{"compound": "SiH(CH₃)₃* dissociation to Si(CH₃)₃* + H* on I/Mo(110) with 5.3 I atoms/nm²", "system": "in-plane cell area 1.12 nm²", "method": "rev-vdW-DF2", "d_TS(Si-H), breaking bond [Å]": 1.75, "rigid-slab imaginary frequency at the first-order saddle point, given as a positive number [1/cm]": 147, "q_Bader(ads) at the TS [e]": -0.29, "zero-point energy contribution to the forward activation barrier [eV]": -0.05}